Computed values

Formula & Symmetry & Functional & Formation enthalpy [eV/atom] \\
\hline
Sr$_{2}$HfPbSe$_{6}$ & P4mm & optPBE-vdW & -1.04 \\
HfTi$_{2}$Fe$_{3}$Rh$_{3}$Ga$_{3}$ & Imm2 & PET-OMat-S (machine-learned potential) & -0.62 \\
GeZrTi$_{2}$O$_{8}$ & P422 & SevenNet-l3i5 (machine-learned potential) & -2.53 \\
Ba$_{2}$AuO$_{2}$Br & R$\bar{3}$m & SCAN & -2.31 \\